Simulation summary

[transition-state theory on r²SCAN+rVV10] a-SiO2 slab with 4.1 surface OH per nm², reaction O-H* + WF6 → O-WF5* + HF at a full inhibitor layer of bis(dimethylamino)dimethylsilane (bound by SiMe2(NMe2)2 + H* → SiC4H12N* + C2H7N; 2.1 per nm²), less one molecule per cell,, cell footprint 1.45 nm², gas pressure set to 10 Pa (remark: not checked against measurements; one patch of a glass that a learned potential made; the reference layer relaxed to a lower form; the slab has a lower form; with estimated vibrations): log₁₀ of the net reaction rate per surface site (s⁻¹) at 250 °C, side reactions ignored = -4.6, log₁₀ of the net reaction rate per surface site (s⁻¹) at 400 °C, side reactions ignored = -3.7, log₁₀ of the net reaction rate per surface site (s⁻¹) at 550 °C, side reactions ignored = -3.1